Calculated properties

Task: estimate the rev-vdW-DF2 result for WPt2Ni (100) (I4/mmm) (9.5 Å film).
Answer: theoretical band gap 0.0 eV

Q: What does DFT-HSE06 give for Ti2MoPd (Fm-3m)?
A: The theoretical band gap is 0.0 eV.

Task: estimate the HISS result for the (10-10) surface of Nb4V2C3 (P31m) (4.6 Å film).
Answer: theoretical band gap 0.0 eV

Q: What does DFT-HSE06 give for In2Al2SeS3 (Cm)?
A: The theoretical band gap is 0.0 eV.

Q: What does DFT-PBEsol give for ScRuPtSn (100) (I-4m2) (8.6 Å film)?
A: The theoretical band gap is 0.0 eV.

Q: What does HSEsol+SOC give for a (110) slab of Sc5GeS4 (about 12 Å thick ({210} on the underlying cubic axes), with Lu for the outermost Sc)?
A: The theoretical band gap is 0.0 eV.

Task: estimate the HISS result for Ti2CoNiSi2 (010) (Pmc2_1) (13.8 Å film).
Answer: theoretical band gap 0.0 eV

Q: What does DFT-r2SCAN give for GdScSi (I4/mmm)?
A: The theoretical band gap is 0.0 eV.

Q: What does r²SCAN50 give for NaO (P-6m2)?
A: The theoretical band gap is 7.2 eV.

Task: estimate the evGW0@r²SCAN result for MgAl2SeS3 (Cm).
Answer: theoretical band gap 4.5 eV

Q: What does DFT-HSE06 give for BaCaAg2Zn2 (11-20) (P-3m1) (7.0 Å film)?
A: The theoretical band gap is 0.0 eV.

Q: What does HISS give for YTlSSe (11-20) (P6_3mc) (10.1 Å film)?
A: The theoretical band gap is 2.6 eV.

Task: estimate the mTASK result for In2SnTeO8 (010) (Cmmm) (10.5 Å film).
Answer: theoretical band gap 2.5 eV

Q: What does HISS give for ordered Mg0.5Cd0.5O (100) (Pmmn) (9.4 Å film)?
A: The theoretical band gap is 2.3 eV.

Q: What does r²SCAN+rVV10 give for HfFeGe (001) (P4/nmm) (18.7 Å film)?
A: The theoretical band gap is 0.0 eV.

Task: estimate the DFT-HSE06 result for Y2PtSi (001) (P2_1/m) (14.6 Å film).
Answer: theoretical band gap 0.0 eV